Cs₂NaIrO₆ (Fm-3m) was studied in MACE-MPA-0+D3(BJ) (machine-learned potential), where its V/N equals 16.8 Å^3/atom.
NaCdGaTe₃ (Cm) was studied in PBEsol, where its V/N equals 34.3 Å^3/atom.
Within PET-OMat-S (machine-learned potential), ScPt2In (P63/mmc) is found to have a V/N of 19.2 Å^3/atom.
CoNi2Ga3 (P4/mmm) (at 8 GPa) was studied in OFR2, where its V/N equals 11.2 Å^3/atom.
Within r2SCAN+D3(BJ), Bi₂Sb₂S₂Te₃Se (Cm) is found to have a V/N of 30.0 Å^3/atom.
Within MS-PBEl, BaVBiO₆ (P312) is found to have a V/N of 16.2 Å^3/atom.
Within Stillinger-Weber (force field), HgZn₃S₄ (Cm) (under 1.5 GPa) is found to have a V/N of 20.8 Å^3/atom.
Ti5Pt3 (P-4m2) was studied in EAM (force field), where its V/N equals 16.8 Å^3/atom.
KNa₂SbO₄ (I-42m) was studied in r2SCAN+D3(BJ), where its V/N equals 15.8 Å^3/atom.
SrZn₃Si (I4mm) was studied in r2SCAN, where its V/N equals 19.2 Å^3/atom.
Br₄I₃Cl (Imm2) was studied in HSE06+D3(BJ) (remark: doubtful: it relaxed to a cell whose proportions differ from the given one's by over 8%), where its V/N equals 34.0 Å^3/atom.
Within PET-OMAD-S (machine-learned potential), Zn₅S₃Te₂ (R3m) is found to have a V/N of 22.6 Å^3/atom.